Formula  Case  Functional  Remark  Result
ZnO adsorbed on W(110)  -  rev-vdW-DF2  some starts fell apart, so it may be short-lived  net charge of the adsorbed species by Bader analysis -0.73 e; Δφ on adsorption at 1.14 nm² per adsorbate -0.10 eV; highest unscaled harmonic adsorbate frequency ω_max 698 cm-1
RuO(cymene) adsorbed on Ru(0001)  cymene: p-cymene  rev-vdW-DF2  -  net charge of the adsorbed species by Bader analysis -0.38 e; Δφ on adsorption at 1.59 nm² per adsorbate -1.09 eV; highest unscaled harmonic adsorbate frequency ω_max 3105 cm-1
W(NtBu)2(NMe2)2 adsorbed on α-cristobalite SiO2(101) with 4.9 Si-CH3 per nm²  0.61 intact molecules per nm²  r²SCAN+rVV10  -  net charge of the adsorbed species by Bader partitioning 0.01 e; shift in the local vacuum level above the surface upon adsorption -0.02 eV
O2 adsorbed on hydroxylated hexagonal La2O3(0001), with 10.0 OH per nm²  coverage 0.83 per nm², intact  r²SCAN+rVV10  one of several forms of this termination; the surface is metastable, as it has a lower form  net charge of the adsorbed species by Bader partitioning -0.06 e; shift in the local vacuum level above the surface upon adsorption 0.04 eV; absolute value of the Hirshfeld magnetic moment on the adsorbate 1.92 Bohr magnetons
ZrCl4 adsorbed on fluorinated bixbyite Y2O3(111), with 3.1 bridging F per nm²  coverage 0.52 per nm², intact  r²SCAN+rVV10  partly dissociated, with a bond stretched by over 18%; at best metastable, as a reacted form is lower in r2SCAN+rVV10  net charge of the adsorbed species by Bader partitioning -0.36 e; shift in the local vacuum level above the surface upon adsorption 1.10 eV
adsorbed CH3CH2C on Al-terminated RuAl(100)  -  rev-vdW-DF2  -  net charge of the adsorbed species by Bader analysis -1.74 e; Δφ on adsorption at 1.07 nm² per adsorbate 0.16 eV; highest unscaled harmonic adsorbate frequency ω_max 3007 cm-1
cyclo[CCHCHCHCHCH] adsorbed on Mo(321) precovered with 7.2 C per nm²  cell cross-section 1.11 nm^2  rev-vdW-DF2  the surface itself rearranges; the layer rearranges into a higher form than its reference, and a lower one may exist  net charge of the adsorbed species by Bader analysis -1.31 e; change in surface work function after adsorption -0.54 eV; highest unscaled harmonic adsorbate frequency ω_max 3079 cm-1
PH3 on bare wurtzite-structured ZnO(10-10)  0.75 intact molecules per nm²  r²SCAN+rVV10  -  net charge of the adsorbed species by Bader partitioning 0.19 e; shift in the local vacuum level above the surface upon adsorption -0.63 eV
hydroxylated monoclinic HfO2(001) (7.6 bridging OH per nm²) with adsorbed CO  0.95 intact molecules per nm²  r²SCAN+rVV10  -  net charge of the adsorbed species by Bader partitioning -0.01 e; shift in the local vacuum level above the surface upon adsorption -0.27 eV
adsorbed CH3NH on Si-terminated NiSi2(111)  -  rev-vdW-DF2  -  net charge of the adsorbed species by Bader analysis -0.71 e; Δφ on adsorption at 1.15 nm² per adsorbate -0.37 eV; highest unscaled harmonic adsorbate frequency ω_max 3452 cm-1
atomic bromine on the bare Rh(111) surface  θ = 1.01 nm⁻²  r²SCAN+rVV10  -  net charge of the adsorbed species by Bader partitioning -0.28 e; Φ(with adsorbate) − Φ(without adsorbate) -0.13 eV; absolute value of the Hirshfeld magnetic moment on the adsorbate 0.00 Bohr magnetons
SiBr2N(CH3)2/MoSi2(10-11) (hexagonal phase, Si termination)  -  rev-vdW-DF2  -  net charge of the adsorbed species by Bader analysis -0.50 e; Δφ on adsorption at 1.07 nm² per adsorbate -0.38 eV; highest unscaled harmonic adsorbate frequency ω_max 3051 cm-1
Ir(cyclo[CH2CHCHCHCHCH])(EtCp) adsorbed on Ir(211)  -  rev-vdW-DF2  -  net charge of the adsorbed species by Bader analysis -0.17 e; Δφ on adsorption at 1.82 nm² per adsorbate -1.15 eV; highest unscaled harmonic adsorbate frequency ω_max 3103 cm-1
H2S/β-Si3N4(0001) adsorption system with site densities of 6.0 per nm² for NH2 and 6.0 per nm² for NH  0.67 intact molecules per nm²  r²SCAN+rVV10  -  net charge of the adsorbed species by Bader partitioning -0.05 e; shift in the local vacuum level above the surface upon adsorption 0.45 eV
Ni(PF3)2 on the Ni/Si-terminated (111) surface of NiSi  -  rev-vdW-DF2  -  net charge of the adsorbed species by Bader analysis -0.26 e; Δφ on adsorption at 1.16 nm² per adsorbate 0.06 eV; highest unscaled harmonic adsorbate frequency ω_max 850 cm-1
CH2 on Si(100)-(2×1) where every dimer carries one OH on one atom and one H on the other, the OH always on the same side of the row  0.85 intact molecules per nm²  r²SCAN+rVV10  at best metastable, as a reacted form is lower in r2SCAN+rVV10; a bond of the surface opens  net charge of the adsorbed species by Bader partitioning -1.26 e; shift in the local vacuum level above the surface upon adsorption 0.10 eV; absolute value of the Hirshfeld magnetic moment on the adsorbate 0.02 Bohr magnetons
Mo((CH3)3CNH2)(NH2) adsorbed on Mo/N-terminated β-Mo2N(001)  -  rev-vdW-DF2  -  net charge of the adsorbed species by Bader analysis 0.07 e; Δφ on adsorption at 1.08 nm² per adsorbate -1.27 eV; highest unscaled harmonic adsorbate frequency ω_max 3393 cm-1
SiH2I2 adsorbed on a free monolayer of MoS2, with one top S in 16 missing  coverage 0.72 per nm², intact  r²SCAN+rVV10  -  net charge of the adsorbed species by Bader partitioning 0.03 e; shift in the local vacuum level above the surface upon adsorption -0.13 eV
SO2 on (2×1) Si0.5Ge0.5(100) with the dimer dangling bonds saturated by hydrogen, one H per dimer atom  0.82 intact molecules per nm²  r²SCAN+rVV10  one random arrangement of the alloy  net charge of the adsorbed species by Bader partitioning -0.10 e; shift in the local vacuum level above the surface upon adsorption 0.12 eV
CCCC(C)O adspecies on the Al termination of CuAl2(001) (theta phase)  -  rev-vdW-DF2  the surface itself rearranges  net charge of the adsorbed species by Bader analysis -4.47 e; Δφ on adsorption at 1.46 nm² per adsorbate 0.50 eV; highest unscaled harmonic adsorbate frequency ω_max 1913 cm-1
hexafluorobutadiene adsorbed on bare Ti(0001)  coverage 0.84 per nm², intact  r²SCAN+rVV10  the slab's magnetism is unchecked; the slab's magnetism is probably much exaggerated; at best metastable, as a reacted form is lower in r2SCAN+rVV10; some Bader basins are ill defined  net charge of the adsorbed species by Bader partitioning -0.18 e
NMe3 adsorbed on fluorinated α-Al2O3(0001), with 15.3 bridging F per nm²  coverage 0.73 per nm², intact  r²SCAN+rVV10  -  net charge of the adsorbed species by Bader partitioning 0.04 e; shift in the local vacuum level above the surface upon adsorption -0.26 eV
HfCl4 on free-standing graphene  0.77 intact molecules per nm²  r²SCAN+rVV10  -  net charge of the adsorbed species by Bader partitioning 0.00 e; Φ(with adsorbate) − Φ(without adsorbate) 0.08 eV
AlN(10-10) with one OH on each top Al and one H on each top N, with adsorbed HF  1.08 intact molecules per nm²  r²SCAN+rVV10  the surface is metastable, as it has a lower form  net charge of the adsorbed species by Bader partitioning -0.08 e; shift in the local vacuum level above the surface upon adsorption 0.34 eV